ordered Mg2Si0.25Sn0.75, (111)-oriented film, about 12 Å thick, with Cd for the outermost Mg; HSE06; ionization potential: 3.93 eV
orthorhombic Al4NP3 [No. 38], Pb(Al) (next to 4 P), 1 in 24; SOGGA (remark: doubtful: it includes the strain energy of another functional's geometry); substitution energy: 2.23 eV
rhombohedral RhAg2Cl6 [No. 148], V(Cl)^0, 36-atom cell; r2SCAN+D3(BJ); density of states within about 0.4 eV of the Fermi level: 0.670 states/eV per atom
hexagonal InSc4N3 [No. 194]; MVS; density of states within about 0.4 eV of the Fermi level: 0.236 states/eV per atom